According to HSE06 hybrid DFT, YMnCo4 (F-43m) has a DOS within ~0.2 eV of EF of 0.323 states/eV per atom, a spin polarization ratio near the Fermi energy of 5.56 % and a largest local spin magnetic moment μ_spin of 4.213 μB.
According to GGA-PBEsol, Na2CoO2 (R-3m) (remark: doubtful: two programs disagree under PBEsol) has a DOS within ~0.2 eV of EF of 0.913 states/eV per atom and a spin polarization ratio near the Fermi energy of -60.39 %.